DFT results

According to vdW-DF3-opt1, the (11-20) facet of Rh2Sn3 (space group P63/mmc) (8.3 Å film) (remark: doubtful: it includes the strain energy of another functional's geometry) has a surface energy γ of 1.25 J m-2.
According to MS0, the (11-20) surface of Be2Hf (space group P6/mmm) (15.1 Å film) (remark: doubtful: it includes the strain energy of another functional's geometry) has a surface energy γ of 2.66 J m-2.
At the optB88-vdW level, the (010) facet of WMo2Ge6 (space group Immm) (8.2 Å film) (remark: doubtful: it includes the strain energy of another functional's geometry) shows a surface energy γ of 1.30 J m-2.
At the DFT-HSE06 level, the (110) facet of Sr4GaBi (space group C2/c) (15.1 Å film) (remark: doubtful: it includes the strain energy of another functional's geometry) shows a surface energy γ of 0.39 J m-2.
At the EAM (force field) level, the (110) facet of Zr3Au (space group P4/mmm) (6.8 Å film) shows a surface energy γ of 1.25 J m-2.
At the DFT-r2SCAN level, the (100) facet of Pd8CuIn2 (space group C2/m) (13.3 Å film) shows a surface energy γ of 1.43 J m-2.
At the DFT-PBEsol level, the (100) facet of NbFeNiGa (space group I-4m2) (3.8 Å film) shows a surface energy γ of 2.28 J m-2.
According to DFT-r2SCAN, the (100) facet of AgSn2Bi (space group P21/m) (7.9 Å film) (remark: doubtful: it includes the strain energy of another functional's geometry) has a surface energy γ of 0.31 J m-2.
At the DFT-PBEsol level, the (10-10) facet of Ti6In2N (space group P-3m1) (20.4 Å film) shows a surface energy γ of 1.76 J m-2.
At the DFT-PBEsol level, the (100) facet of Au2Pd3Sn2 (space group C2/m) (9.0 Å film) shows a surface energy γ of 1.31 J m-2.
According to DFT-r2SCAN, the (110) facet of YScIn2N4 (space group P4mm) (9.4 Å film) has a surface energy γ of 0.97 J m-2.
At the MACE-MPA-0 (machine-learned potential) level, the (010) surface of Pd4Au3 (space group Immm) (3.9 Å film) shows a surface energy γ of 1.30 J m-2.
According to MS-B86bl, the (001) surface of Ag3Te2 (space group P-421m) (5.1 Å film) (remark: doubtful: it includes the strain energy of another functional's geometry) has a surface energy γ of 0.16 J m-2.
According to PET-MAD-S 1.6 (machine-learned potential), the (010) surface of PtPd5 (space group C2/m) (4.1 Å film) has a surface energy γ of 1.83 J m-2.
At the vdW-DF-C09 level, the (10-11) surface of SrLa2 (space group P-3m1) (12.4 Å film) shows a surface energy γ of 0.96 J m-2.
According to EAM (force field), the (100) facet of FeCoPt4Ni2 (space group I4/mmm) (5.7 Å film) has a surface energy γ of 2.54 J m-2.
According to DFT (LDA), the (100) facet of In3PAs2 (space group Imm2) (6.4 Å film) (remark: doubtful: it includes the strain energy of another functional's geometry) has a surface energy γ of 0.72 J m-2.
According to DFT-HSE06, the (101) facet of WMoPd4 (space group P4/mmm) (10.6 Å film) (remark: doubtful: it includes the strain energy of another functional's geometry) has a surface energy γ of 2.04 J m-2.
According to DFT-HSE06, the (10-10) facet of Pb5SnS4Se2 (space group P-3m1) (7.3 Å film) (remark: doubtful: it includes the strain energy of another functional's geometry) has a surface energy γ of 0.27 J m-2.
According to TM, the (010) surface of InGaS2Se (space group Cm) (7.6 Å film) (remark: doubtful: it includes the strain energy of another functional's geometry) has a surface energy γ of 0.33 J m-2.
According to DFT-r2SCAN, the (100) facet of Pb2CdSeTe2 (space group C2/m) (13.0 Å film) has a surface energy γ of 0.28 J m-2.
According to DFT-r2SCAN, the (100) surface of LaGaAl3 (space group I4mm) (6.4 Å film) has a surface energy γ of 0.97 J m-2.
At the DFT-HSE06 level, the (100) surface of La2Au2Al (space group P4/mbm) (11.8 Å film) (remark: doubtful: it includes the strain energy of another functional's geometry) shows a surface energy γ of 1.06 J m-2.
At the HSE03+SOC level, the (100) facet of NiSbAs (space group Pmn21) (9.3 Å film) (remark: doubtful: it includes the strain energy of another functional's geometry) shows a surface energy γ of 0.99 J m-2.
At the GAM level, the (10-10) facet of Hf3PtCu2Zn3 (space group P-62m) (11.8 Å film) (remark: doubtful: it includes the strain energy of another functional's geometry) shows a surface energy γ of 2.24 J m-2.
According to r2SCAN+D4, the (10-10) facet of wurtzite boron monophosphide (space group P63mc) (16.5 Å film) (remark: doubtful: it includes the strain energy of another functional's geometry) has a surface energy γ of 1.80 J m-2.
At the DFT-HSE06 level, the (001) surface of Ca3Ni4In4 (space group I-43m) (3.8 Å film) (remark: doubtful: it includes the strain energy of another functional's geometry) shows a surface energy γ of 1.09 J m-2.
Experiment gives Ti (phase not stated) a mean surface energy of 1.7 J/m² (high temperature, printed temperature unit doubtful). At the DFT-PBEsol level, the (11-20) facet of Ti (titanium) (space group R-3m) (4.3 Å film) shows a surface energy γ of 2.03 J m-2.
According to optPBE-vdW, the (010) facet of Ba2GeNAs (space group P21/m) (8.4 Å film) (remark: doubtful: it includes the strain energy of another functional's geometry) has a surface energy γ of 0.49 J m-2.
At the DFT-r2SCAN level, the (001) facet of ZrNiSi (space group P4/nmm) (6.3 Å film) shows a surface energy γ of 1.81 J m-2.
At the DFT-HSE06 level, the (100) facet of CdHgOSe (space group Pca21) (16.7 Å film) (remark: doubtful: it includes the strain energy of another functional's geometry) shows a surface energy γ of 0.31 J m-2.
According to DFT-HSE06, the (11-20) facet of VWTaC3 (space group P3m1) (7.6 Å film) (remark: doubtful: it includes the strain energy of another functional's geometry) has a surface energy γ of 2.92 J m-2.